surface reaction CH2C(O)CHCHC(CC)CC(ads) + O(ads) → CH2C(O)CHCC(CC)CC(ads) + OH(ads) on Ru(10-11)
functional: RPBE//rev-vdW-DF2
activation barrier from the separately adsorbed reactants: 2.18 eV

the reaction CH2C(CH)N* + O* → CHC(CH)N* + OH* on Mo(111)
functional: r2SCAN+rVV10//rev-vdW-DF2
remark: the same calculation in rev-vdW-DF2 missed its lab check
activation barrier from the separately adsorbed reactants: 1.70 eV